Formula; Space group; System; Method; Result
ScZr4AlN2; P-6m2; -; GGA-PBEsol; average volume per atom 16.9 Å³/atom
HfTa2C3; P-3m1; neutral C vacancy (next to 6 Ta), 24-atom cell, from the pure elements; GGA-PBEsol; formation enthalpy 0.71 eV